Simulation summary

## Pca2₁ ZrO2, (101) film, +1% epitaxial strain
r²SCAN+rVV10 results
average transverse effective charge Z*T of Zr: 5.38 e
average transverse effective charge Z*T of O: -2.69 e